DFT results

Calculations on the H interstitial near the SiO$_{2}$/4H-SiC(11-20) interface (within amorphous SiO$_{2}$, 1.8 Å off interface 1, attached to 1 O in charge state q = +1, to 1 O in charge state q = -1) with TASK (remark: one site in one model; a metastable level in HSE06; the H stays a proton, with its electrons on the stack's own atoms; the same calculation in HSE06 missed its lab check) yield a transition level above valence band of 4H-SiC (0/-1) of 1.16 eV.

Calculations on the C interstitial near the Al$_{2}$O$_{3}$/4H-SiC(0001) interface (1.7 Å inside the a-Al$_{2}$O$_{3}$ layer, measured from interface 2 with the C-face (000-1) of 4H-SiC, charge 0: bonded to 1 Al + 2 O, charge -4: bonded to 2 Al + 1 O) with TASK (remark: one site in one model; includes a wider rearrangement of the stack; involves a charge that breaks a bond of the interface's own; the defect moves or rebonds away from this site; not converged with the cell's size; the same calculation in HSE06 missed its lab check) yield a transition level above valence band of 4H-SiC (-2/-4) of 2.06 eV.